compound & symmetry & measured & method & ΔH$_{f}$ [eV per atom] \\
\hline
orthorhombic NiP$_{2}$ & No. 58 & NiP2 (C2/c): formation enthalpy -129.3 kJ/mol (298 K, relative to white phosphorus) & DFT-PBEsol & -0.49 \\
monoclinic V$_{4}$CaO$_{11}$ & No. 12 & - & DFT-r2SCAN & -2.61 \\
cubic Al$_{16}$Cu$_{12}$Li & No. 217 & - & DFT-r2SCAN & -0.14 \\
rhombohedral NiGeB$_{2}$O$_{6}$ & No. 148 & - & r2SCAN+U & -2.17 \\
monoclinic CuAsTe$_{2}$ & No. 12 & - & r2SCAN+rVV10 & 0.03 \\
orthorhombic Ir$_{2}$B & No. 58 & - & DFT-r2SCAN & -0.04 \\
Hf4Ru7As6 & Im-3m & - & DFT-PBEsol & -0.68 \\
rhombohedral PdMgO$_{3}$ & No. 148 & - & DFT-r2SCAN & -1.52 \\
tetragonal AlCo$_{4}$Mn$_{2}$Nb & No. 123 & - & DFT-r2SCAN & -0.30 \\
Sc3MgZr4Tc16 & P3m1 & - & DFT-r2SCAN & -0.30 \\
tetragonal WTiN$_{2}$ & No. 123 & - & DFT-r2SCAN & -0.90 \\
cubic GaN & No. 211 & GaN (P63mc): formation enthalpy -37.7 kcal/mol, or -0.817 eV/atom (standard heat of formation extracted from N2 equilibrium pressure curve, equilibrium N2 pressure) & DFT-r2SCAN & -0.28 \\
MnP-type RhSi & - & RhSi (P213): formation enthalpy -122.17 kJ/mol & DFT-r2SCAN & -0.84 \\
tetragonal Be$_{15}$ZnO$_{16}$ & No. 115 & - & DFT-r2SCAN & -2.87 \\
monoclinic VBeZnBO$_{6}$ & No. 5 & - & DFT-r2SCAN & -2.34 \\
tetragonal WCu$_{2}$Se$_{4}$ & No. 121 & - & DFT-r2SCAN & -0.40 \\
tetragonal BaLi$_{2}$SiS$_{4}$ & No. 121 & - & DFT-r2SCAN & -1.60 \\
hexagonal Rb$_{2}$W$_{3}$O$_{12}$Se & No. 173 & - & DFT-r2SCAN & -2.13 \\
tetragonal Au$_{3}$Sc & No. 139 & - & DFT-r2SCAN & -0.64 \\
monoclinic MnCoBi$_{2}$O$_{6}$ & No. 14 & - & r2SCAN+U & -1.50 \\
rhombohedral Zr$_{4}$N$_{3}$H & No. 160 & - & DFT-r2SCAN & -1.61 \\
rhombohedral KGeSb & No. 160 & - & r2SCAN+rVV10 & -0.34 \\
trigonal SnTiCdS$_{4}$Cl$_{2}$ & No. 156 & - & r2SCAN+rVV10 & -1.12 \\
cubic Ir$_{2}$CdTe$_{4}$ & No. 227 & - & DFT-r2SCAN & -0.35 \\
eta-Sn$_{4}$Au & No. 68 & Sn4Au (phase not stated): formation enthalpy -9.25 kcal/mol (298.15 K) & DFT-r2SCAN & 0.03 \\
Ta2Mn13Co8B6 & Fm-3m & - & DFT-r2SCAN & -0.22 \\
monoclinic HgCu$_{2}$GeSeS$_{3}$ & No. 8 & - & r2SCAN+rVV10 & -0.36 \\
rhombohedral Zr$_{2}$HfN$_{4}$ & No. 166 & - & DFT-r2SCAN & -1.76 \\
orthorhombic SF$_{4}$ & No. 43 & - & r2SCAN+rVV10 & -1.76 \\
monoclinic ordered GeSe$_{0.5}$S$_{0.5}$ & No. 11 & - & optB86b-vdW & -0.27 \\
hexagonal Ti$_{3}$CsTe$_{3}$ & No. 176 & - & r2SCAN+rVV10 & -0.94 \\
tetragonal Sn$_{2}$BeZnCs$_{4}$Te$_{8}$ & No. 134 & - & r2SCAN+rVV10 & -0.77 \\